According to HSE06 on r2SCAN+rVV10 geometries, V_O at the 180° (010) DW in polar o-phase HfO2 (Pca2_1) (Pbca-like wall, tetragonal mode reversed, polar layers in registry, charge state +1, defect at (0.25, 0.25, 0.25) in the nonpolar parent cell, 4-fold coordinated O site, one defect per 53 Å² of wall, wall motion with O passing through the cation plane) (remark: not checked against measurements) has a barrier to domain-wall motion in the defect-free reference, same wall area of 0.930 eV.